DFT results

Formula & Space group & Case & Functional & Result \\
\hline
SiSn & R3m & - & PET-MAD-S 1.6 (machine-learned potential) & energy of formation 0.20 eV/atom \\
Th2N2BrCl & P21/m & -1.5% biaxial strain in the (001) plane & PBE0 & calculated band gap 4.30 eV \\